MgZrIrIn [F-43m] was studied in LDA, where its effective mass of electrons equals 1.03 m_e.